First-principles data

HSE06 hybrid DFT gives In$_7$GaO$_{12}$ [No. 15] a volume of 12.6 Å3/atom.